Computed values

crystal & space group & theory & remark & mixing energy relative to Sc$_3$Si$_5$ and Sc$_3$Sn$_5$ in the P$\bar{6}$2m structure [meV/atom] \\
\hline
Sc3Sn4Si & P-6 & OFR2 & doubtful: it includes the strain energy of another functional's geometry & 21.67 \\